Simulation summary

Cr6SbSe5 (space group P-62m) / r2SCAN+rVV10 / net magnetization 1.9 μB per atom
ZrSnS4 (space group P-3m1) / r2SCAN+rVV10 / net magnetization 0.0 μB per atom
CuInSn2SiN4 (space group P21) / r2SCAN+rVV10 / net magnetization 0.0 μB per atom
MgBO2F (space group Pca21) / r²SCAN / net magnetization 0.0 μB per atom
In4B (space group P4/mmm) / r²SCAN / net magnetization 0.0 μB per atom
K4LiMn3H12 (space group Im-3m) / r²SCAN / net magnetization 0.0 μB per atom
Ni3InP5 (space group Pm) / r2SCAN+rVV10 / net magnetization 0.0 μB per atom
bismuth manganite (space group R3) / r2SCAN+U / net magnetization 0.8 μB per atom; vs lab value: BiMnO3 (perovskite): saturation moment per atom 0.72 μB
trititanium pentoxide (space group P-1) / r2SCAN+U (remark: the magnetic order is undecided) / net magnetization 0.1 μB per atom
AcMnGa3 (space group Pm-3m) / SCAN / net magnetization 0.0 μB per atom
Ti3Cu3Sb4 (space group P-3m1) / r2SCAN+rVV10 / net magnetization 0.0 μB per atom
InMoO3 (space group R3c) / HSEsol / net magnetization 0.0 μB per atom
MgFeCu2 (space group P-1) / r²SCAN (remark: the magnetic order is undecided) / net magnetization 0.7 μB per atom
Lu2Cu2MgS5 (space group Cmcm) / r2SCAN+rVV10 / net magnetization 0.0 μB per atom
SrAu4S3 (space group R-3c) / r²SCAN / net magnetization 0.0 μB per atom
InGaS (space group P21/c) / r2SCAN+rVV10 / net magnetization 0.0 μB per atom
Fe3Ta2Mo2O12 (space group P1) / r2SCAN+U / net magnetization 0.4 μB per atom
CuCdO2 (space group C2/m) / r2SCANh / net magnetization 0.0 μB per atom
Ti3RuIr (space group I4mm) / r²SCAN / net magnetization 0.0 μB per atom
Fe4Co3Ni (space group Im-3m) / PBEsol / net magnetization 2.1 μB per atom
Pt3CuIn2 (space group P6/mmm) / r²SCAN / net magnetization 0.0 μB per atom
Mn2AlSn3Si3 (space group I4mm) / r²SCAN / net magnetization 0.0 μB per atom
Zn2CoMnO4 (space group Pm) / r2SCAN+U (remark: the magnetic order is undecided) / net magnetization 0.2 μB per atom
Na3Os5Pb2 (space group P-3m1) / r²SCAN / net magnetization 0.0 μB per atom
MnHfF8 (space group P42/mmc) / r²SCAN (remark: the magnetic order is undecided) / net magnetization 0.0 μB per atom
Zr2Nb4Fe7 (space group R-3m) / r²SCAN / net magnetization 1.1 μB per atom
NaCu2O4 (space group I41/a) / r²SCAN / net magnetization 0.1 μB per atom
CrFeGe (space group Pnma) / r²SCAN / net magnetization 0.0 μB per atom
Co2NiCu3As3 (space group C2/m) / r2SCAN+rVV10 (remark: the magnetic order is undecided) / net magnetization 0.1 μB per atom
CuOsO3 (space group I4122) / r2SCAN+U / net magnetization 0.0 μB per atom
aluminum oxyiodide (space group Pca21) / r2SCAN+rVV10 / net magnetization 0.0 μB per atom
AgTiVO5 (space group Pnma) / r²SCAN / net magnetization 0.0 μB per atom